Calculated properties

With r²SCAN+U, we obtain for NiTeO4 [P21212] a max. atomic moment of 1.69 μB, a magnetization of 0.00 T and an E(lowest non-FM order) − E(FM) of -6.6 meV per magnetic atom.